## amorphous InGaZnO4, Zn atom (neighbours O at 1.92, 1.96 and 1.97 Å; nearest metal Ga at 2.94 Å; 1.75 Å from the defect) with the most spin in its sphere at an O vacancy (charge +1; the missing O was bonded to 3 In and 1 Zn; nearest metals Zn at 1.8 Å, In at 2.2 Å, In at 2.4 Å, In at 2.5 Å and Zn at 3.0 Å)
HSE06 on r2SCAN geometries results
remark: not checked against measurements; a learned potential made the glass; the isotropic part lacks core polarization; this form is never the stable one in HSE06
isotropic ⁶⁷Zn hyperfine coupling: 305 MHz
principal ⁶⁷Zn hyperfine value (smallest in size): 294 MHz
principal ⁶⁷Zn hyperfine value (middle in size): 295 MHz
principal ⁶⁷Zn hyperfine value (largest in size): 325 MHz